DFT results

HSE06 predicts that a Cu2 Pd1 Y3(110) slab in P4/mmm (7.3 Å film) (remark: doubtful: it includes the strain energy of another functional's geometry) has a surface energy σ of 1.10 J/m2.
r2SCAN+rVV10 predicts that a Cu1 Ge2 Mg2 Ni1(010) slab in Ibam (12.3 Å film) has a surface energy σ of 1.06 J/m2.
EAM (force field) gives an Al5 Co2 Ta1(100) slab in I4/mmm (5.8 Å film) a surface energy σ of 1.22 J/m2.
HSE06 predicts that a Ga2 Ge1 O5(010) slab in Cmcm (9.8 Å film) has a surface energy σ of 1.12 J/m2.
PET-OMAD-S (machine-learned potential) predicts that an antiferroelectric potassium cyanide(001) slab (21.1 Å film) has a surface energy σ of 0.29 J/m2.
rev-vdW-DF2 predicts that an Au1 In1 Pd1(11-20) slab in R-3m (6.6 Å film) (remark: doubtful: it includes the strain energy of another functional's geometry) has a surface energy σ of 0.93 J/m2.
optB88-vdW gives a Mn1 Pd1 Si2 Y1(100) slab in I-4m2 (4.0 Å film) (remark: doubtful: it includes the strain energy of another functional's geometry) a surface energy σ of 1.89 J/m2.
r2SCAN predicts that a Cu1 Ta1 Zn2(110) slab in P4mm (7.9 Å film) has a surface energy σ of 1.88 J/m2.